Simulation summary

Q: What does HSE06 on r²SCAN geometries give for a Ga atom (neighbours O at 1.86, 1.87, 1.88 and 1.88 Å; nearest metal Ga at 3.18 Å; 4.46 Å from the defect) at an O vacancy (charge +1; the missing O was bonded to 3 Ga; nearest metals Ga at 1.7 Å, Ga at 2.0 Å, Ga at 2.8 Å, Ga at 3.1 Å and Ga at 3.4 Å) in amorphous Ga2O3 (remark: not checked against measurements; a learned potential made the glass; it may ionize in a larger cell; this method's Ga and In couplings were 30 to 70% too small in two measured radicals; the isotropic part lacks core polarization; this form is never the stable one in HSE06)?
A: The isotropic hyperfine parameter for ⁶⁹Ga is 112 MHz, the ⁶⁹Ga hyperfine tensor eigenvalue closest to zero is 110 MHz, the ⁶⁹Ga hyperfine coupling Ayy (intermediate-magnitude principal value) is 111 MHz and the ⁶⁹Ga HFC tensor principal value of greatest magnitude is 116 MHz.

Q: What does HSE06 on r²SCAN geometries give for a Ga atom (neighbours O at 1.83, 1.88, 2.03 and 2.20 Å; nearest metal Ga at 2.74 Å; 1.86 Å from the defect) at an O vacancy (charge +1; the missing O was bonded to 3 Ga; nearest metals Ga at 1.6 Å, Ga at 1.9 Å, Ga at 2.1 Å, Zn at 3.2 Å and Ga at 3.2 Å) in amorphous Ga-Zn-O with Ga:Zn = 2:1 (remark: not checked against measurements; a learned potential made the glass; this method's Ga and In couplings were 30 to 70% too small in two measured radicals; the isotropic part lacks core polarization; this form is never the stable one in HSE06)?
A: The isotropic hyperfine parameter for ⁶⁹Ga is 1445 MHz, the ⁶⁹Ga hyperfine tensor eigenvalue closest to zero is 1398 MHz, the ⁶⁹Ga hyperfine coupling Ayy (intermediate-magnitude principal value) is 1402 MHz and the ⁶⁹Ga HFC tensor principal value of greatest magnitude is 1535 MHz.

Task: estimate the LAK on r²SCAN geometries result for the metal with the most spin at an O vacancy (charge +1) in amorphous InGaZnO4 of low density (5.53 g/cm³) (remark: not checked against measurements; a learned potential made the glass; the isotropic part lacks core polarization; such forms are almost never the stable ones; some sites may ionize in a larger cell).
Answer: isotropic ⁶⁹Ga hyperfine coupling (mean over 15 sites where that is Ga) 1528 MHz, isotropic ⁶⁹Ga hyperfine coupling (lowest of 15 sites where that is Ga) 824 MHz, isotropic ⁶⁹Ga hyperfine coupling (highest of 15 sites where that is Ga) 2989 MHz and scatter (1σ) of the isotropic ⁶⁹Ga hyperfine coupling (over 15 sites where that is Ga) 582 MHz

Q: What does LAK on r²SCAN geometries give for a Ga atom (neighbours O at 1.81, 1.83, 1.88 and 1.92 Å; nearest metal Zn at 3.16 Å; 4.95 Å from the defect) at an O vacancy (charge +1; the missing O was bonded to 1 Ga and 3 Zn; nearest metals Zn at 1.4 Å, Zn at 2.1 Å, Zn at 2.2 Å, Ga at 2.3 Å and Zn at 3.4 Å) in amorphous Ga-Zn-O with Ga:Zn = 1:5 (remark: not checked against measurements; a learned potential made the glass; the isotropic part lacks core polarization; this form is never the stable one in HSE06)?
A: The isotropic hyperfine parameter for ⁶⁹Ga is 42.9 MHz, the ⁶⁹Ga hyperfine tensor eigenvalue closest to zero is 40.3 MHz, the ⁶⁹Ga hyperfine coupling Ayy (intermediate-magnitude principal value) is 40.4 MHz and the ⁶⁹Ga HFC tensor principal value of greatest magnitude is 47.9 MHz.

Task: estimate the LAK on r²SCAN geometries result for a Ga atom (neighbours O at 1.82, 1.82, 1.85 and 1.86 Å; nearest metal In at 2.81 Å; 2.46 Å from the defect) at interstitial H (charge 0; as unbonded H; nearest metals Zn at 2.3 Å, Ga at 2.5 Å, Zn at 2.7 Å, Ga at 2.7 Å and In at 2.7 Å) in amorphous mixed oxide of indium, gallium and zinc in the atomic proportions 1:2:1 (remark: a learned potential made the glass; the isotropic part lacks core polarization; this form is never the stable one in HSE06).
Answer: isotropic hyperfine parameter for ⁶⁹Ga -51.7 MHz, ⁶⁹Ga hyperfine tensor eigenvalue closest to zero -49.6 MHz, ⁶⁹Ga hyperfine coupling Ayy (intermediate-magnitude principal value) -50.9 MHz and ⁶⁹Ga HFC tensor principal value of greatest magnitude -54.7 MHz

Task: estimate the HSE06 on r²SCAN geometries result for a Ga atom (neighbours O at 1.83, 1.86, 1.88 and 1.92 Å; nearest metal Ga at 2.75 Å; 1.89 Å from the defect) at an O vacancy (charge +1; the missing O was bonded to 2 Ga and 1 Zn; nearest metals Ga at 1.7 Å, Ga at 1.9 Å, Zn at 2.6 Å, Zn at 2.8 Å and Ga at 3.3 Å) in amorphous Ga-Zn-O with Ga:Zn = 1:1 (remark: not checked against measurements; a learned potential made the glass; it may ionize in a larger cell; this method's Ga and In couplings were 30 to 70% too small in two measured radicals; the isotropic part lacks core polarization; this form is never the stable one in HSE06).
Answer: isotropic hyperfine parameter for ⁶⁹Ga 211 MHz, ⁶⁹Ga hyperfine tensor eigenvalue closest to zero 202 MHz, ⁶⁹Ga hyperfine coupling Ayy (intermediate-magnitude principal value) 203 MHz and ⁶⁹Ga HFC tensor principal value of greatest magnitude 229 MHz

Q: What does LAK on r²SCAN geometries give for a Ga atom (neighbours O at 1.83, 1.87, 1.91 and 1.97 Å; nearest metal Zn at 3.14 Å; 4.42 Å from the defect) at an O vacancy (charge +1; the missing O was bonded to 2 Ga and 1 Zn; nearest metals Ga at 1.7 Å, Ga at 1.7 Å, Zn at 2.0 Å, Zn at 3.1 Å and Zn at 3.5 Å) in amorphous mixed oxide of indium, gallium and zinc in the atomic proportions 1:3:6 (remark: not checked against measurements; a learned potential made the glass; the isotropic part lacks core polarization; this form is never the stable one in HSE06)?
A: The isotropic hyperfine parameter for ⁶⁹Ga is 144 MHz, the ⁶⁹Ga hyperfine tensor eigenvalue closest to zero is 139 MHz, the ⁶⁹Ga hyperfine coupling Ayy (intermediate-magnitude principal value) is 139 MHz and the ⁶⁹Ga HFC tensor principal value of greatest magnitude is 154 MHz.

Task: estimate the HSE06 on r²SCAN geometries result for a Ga atom (neighbours O at 1.83 and 1.85 Å; H at 1.58 Å; nearest metal In at 3.11 Å; 1.58 Å from the defect) at an O vacancy holding one H (charge 0; as H on metal; the missing O was bonded to 3 Ga; nearest metals Ga at 1.8 Å, Ga at 2.1 Å, Ga at 2.3 Å, Ga at 3.2 Å and Ga at 3.3 Å) in amorphous In-Ga-O with In:Ga = 1:5 (remark: not checked against measurements; a learned potential made the glass; it may ionize in a larger cell; this method's Ga and In couplings were 30 to 70% too small in two measured radicals; the isotropic part lacks core polarization; this form is never the stable one in HSE06).
Answer: isotropic hyperfine parameter for ⁶⁹Ga 695 MHz, ⁶⁹Ga hyperfine tensor eigenvalue closest to zero 645 MHz, ⁶⁹Ga hyperfine coupling Ayy (intermediate-magnitude principal value) 646 MHz and ⁶⁹Ga HFC tensor principal value of greatest magnitude 794 MHz

Task: estimate the HSE06 on r²SCAN geometries result for a Ga atom (neighbours O at 1.83, 1.83 and 1.88 Å; H at 1.56 Å; nearest metal Zn at 2.88 Å; 1.56 Å from the defect) at an O vacancy holding one H (charge 0; as H on metal; the missing O was bonded to 2 Ga and 1 Zn; nearest metals Ga at 1.7 Å, Zn at 1.9 Å, Ga at 1.9 Å, Ga at 2.9 Å and Zn at 3.5 Å) in amorphous mixed oxide of indium, gallium and zinc in the atomic proportions 1:3:2 (remark: not checked against measurements; a learned potential made the glass; this method's Ga and In couplings were 30 to 70% too small in two measured radicals; the isotropic part lacks core polarization; this form is never the stable one in HSE06).
Answer: isotropic hyperfine parameter for ⁶⁹Ga 491 MHz, ⁶⁹Ga hyperfine tensor eigenvalue closest to zero 471 MHz, ⁶⁹Ga hyperfine coupling Ayy (intermediate-magnitude principal value) 472 MHz and ⁶⁹Ga HFC tensor principal value of greatest magnitude 529 MHz

Q: What does HSE06 on r²SCAN geometries give for a Ga atom (neighbours O at 1.87 and 1.87 Å; H at 1.68 Å; nearest metal Ga at 2.93 Å; 1.6 Å from the defect) with the most spin in its sphere at an O vacancy holding one H (charge 0; as H on metal; the missing O was bonded to 3 Ga; nearest metals Ga at 1.6 Å, Ga at 1.8 Å, Ga at 2.3 Å, Ga at 3.4 Å and Ga at 3.5 Å) in amorphous Ga-Zn oxide (Ga:Zn = 5:1) (remark: not checked against measurements; a learned potential made the glass; this method's Ga and In couplings were 30 to 70% too small in two measured radicals; the isotropic part lacks core polarization; this form is never the stable one in HSE06)?
A: The isotropic hyperfine parameter for ⁶⁹Ga is 4062 MHz, the ⁶⁹Ga hyperfine tensor eigenvalue closest to zero is 3974 MHz, the ⁶⁹Ga hyperfine coupling Ayy (intermediate-magnitude principal value) is 3980 MHz and the ⁶⁹Ga HFC tensor principal value of greatest magnitude is 4232 MHz.

Q: What does r2SCAN give for a Ga atom (neighbours O at 1.80, 1.83 and 1.90 Å; nearest metal In at 2.95 Å; 2.37 Å from the defect) with the most spin in its sphere at an O vacancy (charge +1; the missing O was bonded to 1 In, 1 Ga and 1 Zn; nearest metals Zn at 2.1 Å, In at 2.4 Å, Ga at 2.4 Å, Ga at 2.6 Å and Zn at 3.2 Å) in amorphous mixed oxide of indium, gallium and zinc in the atomic proportions 3:2:1 (remark: not checked against measurements; a learned potential made the glass; this method's Ga and In couplings were 30 to 70% too small in two measured radicals; the isotropic part lacks core polarization; this form is never the stable one in HSE06)?
A: The isotropic hyperfine parameter for ⁶⁹Ga is 1205 MHz, the ⁶⁹Ga hyperfine tensor eigenvalue closest to zero is 1143 MHz, the ⁶⁹Ga hyperfine coupling Ayy (intermediate-magnitude principal value) is 1144 MHz and the ⁶⁹Ga HFC tensor principal value of greatest magnitude is 1328 MHz.

Q: What does r2SCAN give for a Ga atom (neighbours O at 1.81, 1.84, 1.85 and 1.89 Å; nearest metal Ga at 3.08 Å; 4.64 Å from the defect) at an O vacancy (charge +1; the missing O was bonded to 3 Ga; nearest metals Ga at 2.0 Å, Ga at 2.0 Å, Ga at 2.4 Å, In at 3.4 Å and Ga at 3.7 Å) in amorphous In-Ga-O with In:Ga = 1:1 (remark: not checked against measurements; a learned potential made the glass; it may ionize in a larger cell; this method's Ga and In couplings were 30 to 70% too small in two measured radicals; the isotropic part lacks core polarization; this form is never the stable one in HSE06)?
A: The isotropic hyperfine parameter for ⁶⁹Ga is 133 MHz, the ⁶⁹Ga hyperfine tensor eigenvalue closest to zero is 129 MHz, the ⁶⁹Ga hyperfine coupling Ayy (intermediate-magnitude principal value) is 130 MHz and the ⁶⁹Ga HFC tensor principal value of greatest magnitude is 140 MHz.

Q: What does r2SCAN give for a Ga atom (neighbours O at 1.80, 1.87 and 2.09 Å; nearest metal Zn at 3.10 Å; 1.73 Å from the defect) with the most spin in its sphere at an O vacancy (charge +1; the missing O was bonded to 1 In and 2 Ga; nearest metals Ga at 1.7 Å, In at 2.1 Å, Ga at 2.3 Å, Ga at 3.2 Å and Ga at 3.7 Å) in amorphous mixed oxide of indium, gallium and zinc in the atomic proportions 2:3:1 (remark: not checked against measurements; a learned potential made the glass; this method's Ga and In couplings were 30 to 70% too small in two measured radicals; the isotropic part lacks core polarization; this form is never the stable one in HSE06)?
A: The isotropic hyperfine parameter for ⁶⁹Ga is 2560 MHz, the ⁶⁹Ga hyperfine tensor eigenvalue closest to zero is 2491 MHz, the ⁶⁹Ga hyperfine coupling Ayy (intermediate-magnitude principal value) is 2495 MHz and the ⁶⁹Ga HFC tensor principal value of greatest magnitude is 2695 MHz.

Task: estimate the LAK on r²SCAN geometries result for a Ga atom (neighbours O at 1.79, 1.81 and 1.83 Å; nearest metal Ga at 2.92 Å; 1.91 Å from the defect) at an O vacancy (charge +1; the missing O was bonded to 2 Ga and 1 Zn; nearest metals Ga at 1.8 Å, Ga at 1.9 Å, Zn at 2.2 Å, Zn at 3.6 Å and Zn at 3.7 Å) in amorphous In-Ga-Zn oxide (In:Ga:Zn = 1:4:1) (remark: not checked against measurements; a learned potential made the glass; the isotropic part lacks core polarization; this form is never the stable one in HSE06).
Answer: isotropic hyperfine parameter for ⁶⁹Ga 527 MHz, ⁶⁹Ga hyperfine tensor eigenvalue closest to zero 484 MHz, ⁶⁹Ga hyperfine coupling Ayy (intermediate-magnitude principal value) 489 MHz and ⁶⁹Ga HFC tensor principal value of greatest magnitude 607 MHz

Q: What does LAK on r²SCAN geometries give for a Ga atom (neighbours O at 1.83, 1.83 and 1.87 Å; nearest metal Zn at 2.88 Å; 1.66 Å from the defect) with the most spin in its sphere at an O vacancy (charge +1; the missing O was bonded to 1 Ga and 2 Zn; nearest metals Ga at 1.7 Å, Zn at 1.9 Å, Zn at 2.8 Å, Ga at 3.3 Å and Zn at 3.4 Å) in amorphous In-Ga-Zn oxide (In:Ga:Zn = 1:1:4) (remark: not checked against measurements; a learned potential made the glass; the isotropic part lacks core polarization; this form is never the stable one in HSE06)?
A: The isotropic hyperfine parameter for ⁶⁹Ga is 1279 MHz, the ⁶⁹Ga hyperfine tensor eigenvalue closest to zero is 1211 MHz, the ⁶⁹Ga hyperfine coupling Ayy (intermediate-magnitude principal value) is 1214 MHz and the ⁶⁹Ga HFC tensor principal value of greatest magnitude is 1412 MHz.

Task: estimate the LAK on r²SCAN geometries result for a Ga atom (neighbours O at 1.83, 1.84, 1.87 and 1.95 Å; nearest metal Zn at 2.81 Å; 4.54 Å from the defect) at an O vacancy (charge +1; the missing O was bonded to 1 In, 1 Ga and 2 Zn; nearest metals Ga at 1.9 Å, Zn at 1.9 Å, In at 2.1 Å, Zn at 2.4 Å and In at 3.3 Å) in amorphous mixed oxide of indium, gallium and zinc in the atomic proportions 1:1:2 (remark: not checked against measurements; a learned potential made the glass; it may ionize in a larger cell; the isotropic part lacks core polarization; this form is never the stable one in HSE06).
Answer: isotropic hyperfine parameter for ⁶⁹Ga 107 MHz, ⁶⁹Ga hyperfine tensor eigenvalue closest to zero 104 MHz, ⁶⁹Ga hyperfine coupling Ayy (intermediate-magnitude principal value) 104 MHz and ⁶⁹Ga HFC tensor principal value of greatest magnitude 113 MHz